crystal	space group	functional	remark	result
ZrTeS	P3m1, trigonal	r2SCAN+rVV10	-	interband absorption onset energy 0.47 eV; −Re(ε)/Im(ε) at a wavelength of 633 nm 0.06; solar absorptance at zero transmittance 59 %; T$_{vis}$ of a 10 nm film 50 %; hyperbolic bandwidth 0.00 eV; interband ε$_2$ averaged over 800–2500 nm 10
Fe$_5$Co$_6$Al	Immm, orthorhombic	r2SCAN	-	mean atoms-in-molecules (AIM) charge on Fe 0.26 e; mean atoms-in-molecules (AIM) charge on Co -0.52 e; mean atoms-in-molecules (AIM) charge on Al 1.82 e
Tl$_2$Cu$_2$SnS$_4$	Ibam, orthorhombic	r2SCAN	-	electron effective mass along [010] 0.26 mₑ; c-axis electron effective mass 0.38 mₑ; a-axis electron effective mass 0.69 mₑ
Ti$_6$Fe$_5$Zn	Immm, orthorhombic	r2SCAN	-	saturation magnetisation μ_0M_s 0.099 T; DOS spin polarization at E$_F$ -14 %
BiHfNbO$_6$	P4$_2$nm, tetragonal	r2SCAN	-	ΔE$_{hull}$ 93 meV atom⁻¹; cohesion energy 6.28 eV atom⁻¹; ρ 7.89 g/cm3; spin-orbit-corrected formation energy per atom -2.650 eV atom⁻¹
CaPtGa$_2$	Cmcm, orthorhombic	r2SCAN	metallic, and in good metals electrons carry most of the heat	bulk/shear modulus ratio 2.04; P-wave velocity V$_P$ 3.75 km s⁻¹; v$_t$ 2.04 km s⁻¹; average sound speed v$_{avg}$ 2.27 km s⁻¹; T$_D$ 254 K; minimal lattice thermal conductivity (k$_{min}$) 0.61 W m⁻¹ K⁻¹
Fe$_2$Pt$_9$In	P4/mmm, tetragonal	r2SCAN	-	DOS(E$_F$) (with SOC) 0.68 per eV per atom
ordered ZrGe$_{0.25}$Si$_{0.75}$	Pm, monoclinic	r2SCAN	-	electric field gradient V$_{zz}$ at Ge -5.61 ×10²¹ V/m²; (V$_{xx}$ − V$_{yy}$)/V$_{zz}$ at the Ge site 0.23; absolute value of the nuclear quadrupole coupling constant of germanium 26.6 MHz; highest Ge NQR frequency 4.41 MHz
Ba3ZnSi3	Imm2	r2SCAN	-	Ba 5p orbital occupancy per atom 6.0; occupied Ba 5p band centre relative to E$_F$ -13.97 eV; Zn 3d orbital occupancy per atom 10; occupied Zn 3d band centre relative to E$_F$ -7.45 eV; Si 3p orbital occupancy per atom 3.8; occupied Si 3p band centre relative to E$_F$ -2.08 eV
BaLa4Se6	Cmcm	r2SCAN+rVV10	-	volume per atom 30.7 A^3/atom
Ba$_3$NiZn$_3$	C2/m, monoclinic	r2SCAN	-	electric field gradient V$_{zz}$ at Ni -1.98 ×10²¹ V/m²; (V$_{xx}$ − V$_{yy}$)/V$_{zz}$ at the Ni site 0.73; absolute value of the nuclear quadrupole coupling constant of nickel 7.74 MHz; highest Ni NQR frequency 4.20 MHz
RbCrF6	R-3	r2SCAN+U	-	ΔH$_f$ -2.62 eV atom⁻¹